Calculated properties

With DFT-r2SCAN, we obtain for LaRu2GaC [Cmcm] a mean Bader basin volume V_Bader of La of 19.9 Å^3, a mean Bader basin volume V_Bader of Ru of 18.5 Å^3, a mean Bader basin volume V_Bader of Ga of 14.7 Å^3 and a mean Bader basin volume V_Bader of C of 12.1 Å^3. Calculations on C4O2SCl4 [C2/c] with r2SCAN+rVV10 yield an E_f of -0.2 eV atom⁻¹. With r2SCAN+SOC, we obtain for boron disulfide (BS2) [P2_1/c] a spin-orbit-induced spin splitting in the valence band of 0.00 meV, a valence-band linear Rashba/Dresselhaus spin-splitting coefficient of 0.00 eV Å, a spin splitting Δ_CB of 0.00 meV and a spin-splitting parameter α of the conduction band of 0.00 eV Å. Calculations on YUF6 [Fm-3m] with r2SCAN+U yield a calculated smallest valence-to-conduction band separation at the same k-point of 1.59 eV and a calculated band gap with SOC of 1.29 eV. With DFT-r2SCAN, we obtain for Ca3Cu6Sn5 [Immm] a Fermi-level DOS including spin-orbit effects of 0.36 per eV per atom. With r2SCAN+rVV10, we obtain for AgSn2Se4 [Fd-3m] a CIE 1976 lightness of 61, an a* coordinate in CIELAB color space of -3, a b* of -2 and a CIE 1976 a,b chroma of 4. With r2SCAN+U shifted to the HSE06 gap, we obtain for Ba2UPuO6 [I4/m] a n_o(589 nm) of 2.23 and a RI at 589 nm (along c) of 2.25. Calculations on C13H11ClCuN3 [Cmc2_1] with r2SCAN+rVV10 shifted to the HSE06 gap yield a refractive index along the a axis at 589 nm of 2.81, a refractive index n along [010] at λ = 589 nm of 2.03 and a RI at 589 nm (along c) of 1.70. With r2SCAN+U, we obtain for Sr3FeGe2O9 [P-3m1] an unscreened Drude ħω_p of 1.50 eV, a minimum Drude plasma frequency over polarization directions of 0.96 eV, an energy of the lowest-lying plasmon of 1.48 eV, an optical transparency window width ΔE above the plasmon of 0.00 eV, an α_s (opaque sample) of 79 % and a luminous transmittance of a 10 nm thick film of 89 %. With DFT-r2SCAN, we obtain for Ca5Ag4Ge [P4/mmm] a cell volume per atom of 25 Å³/atom. With DFT-r2SCAN, we obtain for CrPt4CuGa2 [P4/mmm] a first-neighbor distance r(Pt–Cu) of 2.67 Å, a first-neighbor distance r(Pt–Ga) of 2.67 Å and a first-neighbor distance r(Cr–Pt) of 2.70 Å. Calculations on Ag4AuSe2 [Cc] with DFT-r2SCAN yield a Fermi-level DOS including spin-orbit effects of 0.34 per eV per atom. With r2SCAN+rVV10, we obtain for C23H15BrO [P2_1] a first-neighbor distance r(C–H) of 1.08 Å, a first-neighbor distance r(C–O) of 1.35 Å, a C–C nearest-neighbor distance of 1.36 Å and a first-neighbor distance r(C–Br) of 1.91 Å. With DFT-r2SCAN, we obtain for TiCo4In [F-43m] a real part of the dielectric function at 633 nm of -4.9 and an absorptive part ε_2 of the complex permittivity for 633 nm light of 26. Calculations on V2RuPt [C2/m] with DFT-r2SCAN yield a shear modulus of 105 GPa, an E of 275 GPa, a ν of 0.31, a mass density of 12 g cm⁻³, an incompressibility K of 240 GPa and an A^U of 0.35. Calculations on Pd5PtCu6 [Cmmm] with DFT-r2SCAN yield an average QTAIM charge of Pd of -0.24 e, an average QTAIM charge of Pt of -0.54 e and an average QTAIM charge of Cu of 0.29 e.